DFT results

an extra P atom in amorphous Ti42Si8N50, relaxed from the largest voids, mean over sites
functional: RPBE on r2SCAN geometries
remark: the same calculation in r2SCAN missed its lab check; a learned potential made the glass; other atoms move most in some hops; the glass settled further at some sites; single hops understate the barrier to diffusion
lowest barrier for a single hop: 1.41 eV
saddle-point energy of the lowest-barrier hop relative to bulk P: 1.35 eV

added Ge atom in a-Ni55W45, initial guess: largest voids, structure relaxed, mean across sites
functional: RPBE on r2SCAN geometries
remark: the same calculation in r2SCAN missed its lab check; a learned potential made the glass; other atoms move most in some hops; some hops end in hardly any well; single hops understate the barrier to diffusion
lowest barrier for a single hop: 1.57 eV

added Ga atom in a-W2C, initial guess: largest voids, structure relaxed, mean across sites
functional: DFT-r2SCAN
remark: this method missed its lab check; a learned potential made the glass; other atoms move most in some hops; single hops understate the barrier to diffusion
lowest barrier for a single hop: 2.40 eV

added Ge atom in a-NbN, initial guess: largest voids, structure relaxed, mean across sites
functional: PBEsol on r2SCAN geometries
remark: the same calculation in r2SCAN missed its lab check; a learned potential made the glass; the glass settled further at some sites; single hops understate the barrier to diffusion
lowest barrier for a single hop: 2.05 eV
saddle-point energy of the lowest-barrier hop relative to bulk Ge: 2.86 eV